First-principles data

## LiZnN in #215
DFT (LDA) results
hole effective mass (harmonic mean over directions): 0.441 mₑ
shear modulus (VRH average): 79.40 GPa
Hill Young's modulus E_H: 195.4 GPa
highest Gamma-point phonon wavenumber of the calculated cell: 549.9 cm^-1
energy per atom referenced to the F4̄3m atomic arrangement: 82.20 meV atom⁻¹

## calcite-type ScBO3 in R-3c, +2% biaxial strain in the (11-20) plane
vdW-DF-cx results
hole effective mass (harmonic mean over directions): 1.633 mₑ

## GeS, two-dimensional (2D) nanosheet, using the GeSe cell parameters
DFT (LDA) results
remark: doubtful
hole effective mass (harmonic mean over directions): 0.331 mₑ

## Ge₄SSe₂Te in #6, +4.5% strain applied along the [001] axis
rev-vdW-DF2 results
remark: doubtful
hole effective mass (harmonic mean over directions): 0.567 mₑ

## alpha-MgH2 in P42/mnm
DFT-r2SCAN results
hole effective mass (harmonic mean over directions): 1.058 mₑ

## PbFCl-type ZrOS, ε_biax = -1.2% in the (110) plane
GLLB-SC results
hole effective mass (harmonic mean over directions): 0.530 mₑ

## ZnTiWO₆ in #8, +2% strain applied along the [100] axis
DFT (LDA) results
remark: doubtful
hole effective mass (harmonic mean over directions): 1.750 mₑ

## BiSbSe2Te in R3m
DFT (LDA) results
remark: doubtful: the gap is so narrow that the bands may be inverted
hole effective mass (harmonic mean over directions): 0.130 mₑ

## Hf₂IrAgSn₂ in #160, [11̄00] axis strained by +1.6%, remaining dimensions unchanged
DFT-PBE results
hole effective mass (harmonic mean over directions): 0.399 mₑ

## CdZn7Te8 in R3m
DFT-PBE results
hole effective mass (harmonic mean over directions): 0.282 mₑ

## Li₆Hf₂S₇ in #15
DFT-PBE results
remark: doubtful
hole effective mass (harmonic mean over directions): 0.602 mₑ

## LaSiGeTaO₈ in #119, ε_biax = -0.75% in the (100) plane
DFT-PBEsol results
remark: doubtful
hole effective mass (harmonic mean over directions): 0.940 mₑ